{"formula": "Ti2ZnGa", "sg": "P4/mmm", "case": "(001) biaxial strain, ε = +1.2%", "xc": "r2SCAN meta-GGA", "lattice constant a [Å]": 4.051, "lattice constant c [Å]": 3.765, "density [g/cm³]": 6.204, "mean distance to the nearest neighbour [Å]": 2.765, "shortest distance from Zn to its first shell of neighbours [Å]": 2.765, "longest distance from Zn to its first shell of neighbours [Å]": 2.864}